DFT results

With PBEsol+D3(BJ), we obtain for ordered Ba$_2$Sb$_{0.5}$As$_{0.25}$P$_{0.25}$ in No. 38 (remark: doubtful: it includes the strain energy of another functional's geometry) an enthalpy of formation of -0.82 eV atom⁻¹.
Calculations on Na$_2$PbGeS$_4$ in No. 12 with PBEsol (remark: doubtful: it includes the strain energy of another functional's geometry) yield an enthalpy of formation of -0.63 eV atom⁻¹.
Calculations on CaH$_{12}$O$_6$Br$_2$ in No. 150 with PBEsol yield an enthalpy of formation of -1.28 eV atom⁻¹. When it is measured, the formation enthalpy is -599 kcal/mol (298 K).
Calculations on MgB$_2$Br$_8$ in No. 164 with r2SCAN (remark: doubtful: it includes the strain energy of another functional's geometry) yield an enthalpy of formation of -0.79 eV atom⁻¹.
Calculations on ordered NiGe$_{0.25}$Si$_{0.75}$ in No. 6 with PW91 (remark: doubtful: it includes the strain energy of another functional's geometry) yield an enthalpy of formation of -0.40 eV atom⁻¹.
Calculations on ordered Cd$_{0.5}$Zn$_{0.5}$S in No. 216 with MACE-MPA-0 (machine-learned potential) yield an enthalpy of formation of -0.70 eV atom⁻¹.
Calculations on Li$_{12}$Ga$_4$SO$_{11}$ in No. 38 with PBEsol yield an enthalpy of formation of -1.74 eV atom⁻¹.
Calculations on ordered W$_{0.25}$Mo$_{0.75}$Se$_2$ in No. 44 with optB88-vdW yield an enthalpy of formation of -0.63 eV atom⁻¹.
With RPBE, we obtain for wurtzite InN in P63mc an enthalpy of formation of 0.07 eV atom⁻¹. As measured, it has a formation enthalpy of -4.6 kcal/mol (wurtzite, 298 K).
With r2SCAN, we obtain for Sr$_2$ZrNbO$_6$ in No. 123 an enthalpy of formation of -3.30 eV atom⁻¹.
Calculations on Ta6ZrSiC4 in P-6m2 with MACE-MPA-0 (machine-learned potential) yield an enthalpy of formation of -0.52 eV atom⁻¹.
Calculations on NaNiZrF7 in Cmcm with PBE+U yield an enthalpy of formation of -3.32 eV atom⁻¹.